crystal & space group & method & density of electronic states g(E) within roughly 0.2 eV on either side of the Fermi level [states/eV per atom] & Voigt–Reuss–Hill shear modulus [GPa] & Hill-averaged Young's modulus [GPa] & C11 [GPa] & C12 [GPa] & C13 [GPa] \\
\hline
ScV₂N₂Br & P6̄m2 & GGA-PBE & 0.755 & 66.40 & 173.2 & 265.0 & 58.84 & 81.53 \\